Q: What does HSE06-D3(BJ)//r2SCAN+rVV10 give for the ligand transfer F* + Al(CH3)2(OCH3) → OCH3* + AlF(CH3)2, which hands OCH3 to a top Si atom (originally bonded to 3 O and 1 F) on SiO2(101) (α-cristobalite) with 4.9 F nm⁻² (1.63 nm^2 surface supercell) (remark: not checked against measurements)?
A: The adsorption energy of the reactant in the initial state, negative when bound is -1.20 eV and the reaction energy ΔE = E(separated products) − E(separated reactants) is -0.36 eV.